First-principles data

Ca4LaO5(310) (I4/m) was studied in DFT (r2SCAN), where its surface formation energy equals 0.6 J m⁻².